Calculated properties

Formula  Symmetry  Functional  Result
monoclinic silver indium tin selenide AgInSn2Se6  C2/c  r2SCAN+rVV10  nearest neighbours (Sn–Se) 2.54 Å; nearest neighbours (Ag–Se) 2.61 Å; nearest neighbours (In–Se) 2.61 Å
K2NpBr2Cl4  I4/mmm  r2SCAN+U  nearest neighbours (Np–Cl) 2.59 Å; nearest neighbours (Np–Br) 2.78 Å; nearest neighbours (K–Br) 3.66 Å